formula & system & functional & remark & Si-29 contact hyperfine constant [MHz] & axial spin-dipolar term b of the ²⁹Si A-tensor (A∥ = a$_{iso}$ + 2b) [MHz] \\
\hline
c-elemental silicon & substitutional B impurity complexed with the Si self-interstitial, charge 0, spin 1/2, about Cs symmetry, nucleus: Si with 4 Si at 2.35 to 2.36 Å, 5.61 Å from the atom with the most spin, mean of 2 alike & DD-PBE0 on HSE06 geometries & this charge is never the stable one; the isotropic part lacks core polarization & -23.2 & -2.20 \\